Calculated properties

alpha-Al₂O₃ (space group R3̄c, rhombohedral), fluorine–chlorine defect pair (F_O–Cl_O), charge -2, atom: Al with 1 F at 1.78 Å, 2 O at 1.94 to 2.07 Å, 1 Al at 2.31 Å and 1 Cl at 2.48 Å, part of the defect | r²SCAN ΔSCF (remark: such values missed their lab check, which had only other elements) | Al 2p core-electron binding energy shift (ΔCEBE) relative to the pristine lattice: -3.83 eV | initial-state contribution to the Al 2p core-level shift relative to the perfect crystal: -2.99 eV | screening contribution to the Al 2p binding-energy shift with respect to the pristine crystal: -0.84 eV
H₂O* → OH* + H* on Ru(0001) precovered with 1.3 dmpd nm⁻², 1.59 nm² cell, dmpd: 2,4-dimethylpentadienyl | rev-vdW-DF2 (remark: this method missed its lab check on clean surfaces' barriers) | Ea from the adsorbed reactant: 0.64 eV | activation barrier for the back reaction starting from separately adsorbed products: 1.08 eV
Ta at the symmetric Σ9 (221)[11̄0] tilt GB in Ir (fcc), substituting for Ir, 2.25 solute atoms per nm² | PBEsol + SOC + Landauer transport (remark: the same calculation in r2SCAN missed its lab check on pure metals' clean boundaries; may not be converged) | added area-specific resistance vs. the undoped boundary: 0.124 fΩ m² | RA: 0.796 fΩ m² | mean electron reflectivity: 59.8 % | G/A (Landauer): 0.7517 ×10¹⁵ S/m²
wurtzite-phase Al₀.₆₇Sc₀.₃₃N (0001) layer between two grounded Ti-terminated TiN (111) contacts, 8 cation planes thick, ordered alloy with zigzag chains of the rarer cation, rock-salt TiN strained to fit the film, abrupt single-domain model, with Nb in place of the metal of the electrode's first plane at its top interface, polarized toward the top interface | r²SCAN+rVV10 (remark: the same calculation in HSE06 missed its lab check; the electrode is strained by up to 5.6%) | conduction-band offset from the electrode Fermi level (P away from the interface): 0.69 eV | EC − EF at the interface that the polarisation points towards: 1.64 eV | φBp at the interface where P points from the electrode into the film: 2.69 eV | hole barrier height for polarization directed toward the interface: 1.74 eV
Ti diffusion along the coincidence interface of Ir(111) with Ti-terminated TiN(111), matched at 16:13 surface cells, rotated by 13.9°, TiN strained by 0.8% and 0.8% | RPBE (remark: the same calculation in r2SCAN missed its lab check; an idealized interface; metastable, as the host can rebuild around the defect) | relative energy of the substitutional Ti–vacancy pair on Ir sites, referenced to the most stable Ti state there: 1.14 eV
amorphous indium gallium oxide with an atomic In:Ga ratio of 2:1, O atom (of a hydroxyl; neighbours In at 2.11 Å (which has 5 O), Ga at 2.18 Å (5 O), In at 2.29 Å (5 O); H at 0.978 Å; 0.98 Å from the defect) at interstitial H (charge -1; as a hydroxyl; nearest metals Ga at 2.5 Å, In at 2.6 Å, In at 2.7 Å, Ga at 2.8 Å and In at 3.5 Å) | HSE06 ΔSCF on r²SCAN geometries (remark: a learned potential made the glass; it may ionize in a larger cell; metals trap two of the electrons, and in HSE06 such forms are almost never as stable as charge +1; without the cell's charged background, about 0.2 eV higher per unit of positive charge) | O 1s XPS binding energy shift vs. the mean over O atoms in the defect-free film: 1.54 eV
VN (space group P6̄m2, hexagonal), tin interstitial migration | optB86b-vdW on r²SCAN geometries (remark: not checked against measurements) | in-plane migration barrier, (001) plane: 2.03 eV | dissolution energy of Sn at the rate-limiting saddle point (reference: bulk tin): 17.54 eV
amorphous gallium zinc oxide with an atomic Ga:Zn ratio of 1:1, O atom (bonded to 1 Ga and 2 Zn; 1.69 Å from the defect) at interstitial H (charge +1; as a hydroxyl; nearest metals Zn at 2.2 Å, Zn at 2.5 Å, Ga at 2.7 Å, Zn at 2.7 Å and Ga at 2.8 Å) | r2SCAN meta-GGA (remark: not checked against measurements; a learned potential made the glass; includes a lasting rearrangement of the glass; without the cell's charged background, about 0.2 eV higher per unit of positive charge; with the core hole its sign may differ) | O 1s BE shift (initial state only) vs. mean O BE of the defect-free film: 0.29 eV | O 1s BE shift (initial state only, same atom, defective minus pristine): 0.79 eV
amorphous indium gallium oxide with an atomic In:Ga ratio of 1:2, Ga atom (bonded to 4 O; 2.93 Å from the defect) at interstitial H (charge -1; as a hydroxyl; nearest metals Ga at 2.5 Å, In at 2.6 Å, Ga at 2.8 Å, In at 2.9 Å and Ga at 2.9 Å) | r2SCAN meta-GGA (remark: not checked against measurements; a learned potential made the glass; metals trap two of the electrons, and in HSE06 such forms are almost never as stable as charge +1; includes a lasting rearrangement of the glass; without the cell's charged background, about 0.2 eV higher per unit of positive charge; with the core hole its sign may differ) | Ga 1s BE shift (initial state only) vs. mean Ga BE of the defect-free film: 0.31 eV | Ga 1s BE shift (initial state only, same atom, defective minus pristine): 0.43 eV
pre-reaction complex of the gas-phase ligand exchange WH(O)F₃ + BH₃ → WH₂(O)F₂ + BH₂F, singlet | ωB97X-D3(BJ) | order of the additional hydrogen-boron bond between the two reacting species from Mayer analysis: 0.65 | net charge of the first reactant fragment from Hirshfeld population analysis: 0.05 e
Ni₂Si (space group Pnma, orthorhombic), Co2Si-type structure, axes b < a < c, in shear on (101) along [010], other stresses relaxed | RPBE | true (Cauchy) shear stress when sheared by 1.4%: 0.87 GPa | true (Cauchy) shear stress when sheared by 3.5%: 2.17 GPa | true (Cauchy) shear stress when sheared by 7%: 4.24 GPa | true (Cauchy) shear stress when sheared by 10.5%: 6.02 GPa | true (Cauchy) shear stress when sheared by 14%: 7.38 GPa | true (Cauchy) shear stress when sheared by 17.5%: 8.21 GPa
zinc-blende SiGe, interstitial chromium atom (Crᵢ), an ordered alloy, charge +1, spin 5/2, about Td symmetry, nucleus: Cr with 4 Si at 2.51 Å and 6 Ge at 2.81 to 2.82 Å, part of the defect and with the most spin | PBEsol on HSE06 geometries | atomic spin population (Voronoi partitioning): 3.544 electrons
wurtzite GaN (space group P63mc), Al on Ga's site next to Zn on Ga's site, charge 0, spin 1/2, about C1 symmetry, nucleus: Ga with 4 N at 1.93 to 1.96 Å, 1.95 Å from the atom with the most spin, the 3rd highest in isotropic coupling's size of 3 such | HSE06 hybrid DFT | ⁶⁹Ga quadrupole coupling constant: 13.6 MHz | ηQ: 0.34 | atomic spin population (Voronoi partitioning): -0.005 electrons | local s-channel spin population (PAW-sphere projection): -0.005 electrons | p-orbital spin population in the atom's PAW sphere: -0.007 electrons | Nd↑ − Nd↓ in the atom's PAW sphere: 0.007 electrons
SiF₂I₂* dissociation to SiF₂I* and I* on NiSi(010) with mixed Ni/Si termination (indexed with b < a < c) | optB88-vdW//rev-vdW-DF2 (remark: not checked against measurements) | energy change of the surface reaction, each species adsorbed on its own: -1.43 eV
(110) MgF₂, reaction Mg(dmae)* + F* + Hdmae(g) → Mg(dmae)2* + HF(g) (dmae = 2-dimethylaminoethoxide) at a top Mg atom (originally bonded to 5 F), 1.58 nm² cell | ωB97M-V//r²SCAN+rVV10 (remark: not checked against measurements; a state may be metastable) | energy of reaction for ligand uptake: 0.07 eV
Al₂O₃ (amorphous) on Ga₂O₃(2̄01) (β phase), O atom (bonded to 4 Ga at 1.85 to 2.17 Å; 5.0 Å from the defect's centre; 3.4 Å into the β-Ga2O3 from the interface) at an O vacancy (charge 0; 3.1 Å into the β-Ga2O3 from the interface) in a stack | HSE06 ΔSCF (remark: atoms' shifts narrowly missed their lab check; one small model of the interface; the glass has partly ordered) | ΔBE (O 1s, same atom, with defect minus without): 0.02 eV
amorphous Ta₂O₅ surface with OH at an areal density of 4.7 nm⁻², C atom (in C12H29N3Ta; bonded to 2 H, N and C; one of 4 alike) of the adsorbed product of the step O-H* + Ta(NtBu)(NEt2)3 → O-Ta(NtBu)(NEt2)2* + HNEt2, coverage 0.79 per nm² | r²SCAN ΔSCF on r²SCAN+rVV10 geometries (remark: its lab check passed, but had no case like this; one small patch, and a learned potential made the glass; the surface is metastable, as it has a lower form; the product may have lower forms) | C 1s binding energy (referenced to the vacuum level of the adsorbate-free surface, calibrated to one measured line): 289.48 eV
beta-Ga₂O₃, tin–lithium defect pair (Sn_Ga–Li_Ga), in its lowest form at each charge | DD-r²SCAN (remark: not checked against measurements) | lowest eigenvalue of the elastic dipole tensor in charge state -1, with the Fermi level at the VBM (positive for lattice expansion): 9.1 eV | intermediate principal value of the elastic dipole tensor (positive = expansive) for charge state -1, Fermi level at the VBM: 10.0 eV | largest eigenvalue of the defect force-dipole tensor at charge -1, with the Fermi level at the valence band edge (positive when the defect expands the lattice): 11.4 eV
hydroxylated α-quartz SiO₂(0001) with 9.7 geminal silanols per nm², etch step (*O)SiF3 + HF(g) + H2O(g) → *OH + H2O(g) + SiF4(g) (HF breaking the last Si-O back bond, with H2O as the proton's relay; once the site has reacted with 1 HF), 1.44 nm² cell | RPBE//r²SCAN+rVV10 (remark: r2SCAN+rVV10 missed its lab check on barriers; a higher saddle may lie on the way) | intrinsic barrier from the adsorbed state: 1.89 eV | apparent activation barrier relative to the separated reactants: 1.19 eV | reverse activation energy from the adsorbed products: 1.50 eV
monoclinic HfO₂(010) slab contacted on both sides by TiN(001), O atom (bonded to 3 Hf at 1.97 to 2.78 Å; 3.0 Å from the defect's centre; 4.5 Å into the monoclinic HfO2(010) from the electrode's outer plane) at interstitial O (4.1 Å into the monoclinic HfO2(010) from the electrode's outer plane) in a stack | r2SCAN meta-GGA (remark: one small model of the interface; the stack has a lower, rebuilt form; includes a wider rearrangement of the stack; atoms move off their sites) | ground-state Bader charge of O: -1.32 e | electron accumulation on the atom upon its core ionization, counted over bands within approx. 1 eV of the Fermi level: 0.00
trisilylamine adsorbed on bare bixbyite Y2O3(111), coverage 0.52 per nm², reacted: split into Si2NH6 (on Y) and SiH3 (on O), 1 Si-N bond opened | rev-vdW-DF2//r²SCAN+rVV10 (remark: not checked against measurements; other products may be lower) | adsorption energy with surface reaction, referenced to the gas-phase molecule (exothermic negative): -2.38 eV
O vacancy near the interface of a-SiO₂ on ML MoS₂, 3.5 Å into the amorphous SiO2 from interface 2, at a site bonded to 2 Si | r²SCAN+rVV10 (remark: one site in one model; includes a wider rearrangement of the stack; not converged with the cell's size; the same calculation in HSE06 missed its lab check) | effective correlation energy U for defect charge q = +1: -0.67 eV
O-site vacancy in amorphous quaternary In–Ga–Mg–O, In:Ga:Mg = 1:1:1, mean over sites, Fermi level at the conduction band minimum, against ½O2 | HSE06 hybrid DFT (remark: a learned potential made the glass; not checked against measurements; at some sites another trap is over 1 eV lower) | formation energy in charge state 0: 3.67 eV
metathesis reaction ZrH₃F + SiH₄ → ZrH₄ + SiH₃F in the gas phase | collision-limit rate theory on CCSD(T)//ωB97X-D3(BJ) (remark: not checked against measurements; no saddle was found, and the real rate may be far lower) | log10 of an upper bound on the high-pressure-limit rate coefficient in cm³ molecule⁻¹ s⁻¹ at 100 °C: -27.4 | log10 of an upper bound on the high-pressure-limit rate coefficient in cm³ molecule⁻¹ s⁻¹ at 200 °C: -23.5 | log10 of an upper bound on the high-pressure-limit rate coefficient in cm³ molecule⁻¹ s⁻¹ at 300 °C: -21.0 | log10 of an upper bound on the high-pressure-limit rate coefficient in cm³ molecule⁻¹ s⁻¹ at 400 °C: -19.2